- ruthenium cobalt platinum silicide RuCo2PtSi8 (P4/mmm, No. 123): MACE-MPA-0 (machine-learned potential) (remark: without LO-TO splitting) ω_max(Γ) 353 cm^-1